Cs4Rb2ZnFeO5 [Cm]; r²SCAN+U; electron band mass: 0.45 mₑ
Rb3Bi2Br3Cl6 [#150]; r²SCAN+rVV10; VB1–VB2 splitting: 0.77 eV
K2Ni(NO3)4 [#9]; r²SCAN+U; calculated VBM–CBM gap: 3.50 eV
Tl3InBr6 [#84]; r²SCAN+rVV10; occupation n_6s per Tl atom: 1.9; occupied Tl 6s band centre relative to the VBM: -3.29 eV; occupation n_6p per Tl atom: 0.8; occupation n_5s per In atom: 0.9; occupied In 5s band centre relative to the VBM: -5.79 eV; occupation n_5p per In atom: 1.5
Sc6GaSn2 [#189]; r2SCAN meta-GGA; CIELAB lightness L*: 75; CIELAB a*: 4; b* value: 6; colour coordinate C* (CIELAB): 7
Y2Pt4Al3Si [#115]; r2SCAN meta-GGA; occupation n_3p per Si atom: 2.9; centroid of the occupied Si 3p PDOS (EF = 0): -4.08 eV
BaMn2Bi2 [#139]; r²SCAN + SOC; orbital moment μL of Mn for spins parallel to the c axis: 0.069 Bohr magnetons; orbital moment μL of Mn for spins parallel to the a axis: 0.058 Bohr magnetons
La2ZnAl7 [#115]; r2SCAN meta-GGA; interband part of Im ε(ω) at a photon energy of 0.5 eV: 49; interband part of Im ε(ω) at a photon energy of 0.75 eV: 47; interband part of Im ε(ω) at a photon energy of 1 eV: 42; interband part of Im ε(ω) at a photon energy of 1.25 eV: 35; interband part of Im ε(ω) at a photon energy of 1.5 eV: 29; interband part of Im ε(ω) at a photon energy of 2 eV: 29
Hf2Fe3Pt [#194]; r2SCAN meta-GGA; formation energy from the elements: -0.45 eV atom⁻¹
MnInTeO6 [#7]; HSE06 hybrid DFT; largest unsigned sphere-projected magnetic moment among manganese sites: 3.36 Bohr magnetons
C13H13NOSe [P-1]; r²SCAN+rVV10 shifted to the HSE06 gap; n(0): 1.90; high-frequency dielectric constant ε∞: 3.62; refractive index n (λ = 589 nm): 2.00; long-wavelength refractive-index anisotropy: 0.308; birefringence at 589 nm: 0.440; νd: 9.5
α-MoO3 [Pnma]; r²SCAN+rVV10; C11: 43.5 GPa; C12: 39.3 GPa; C13: 24.1 GPa; C22: 282 GPa; C23: 53.7 GPa; C33: 164 GPa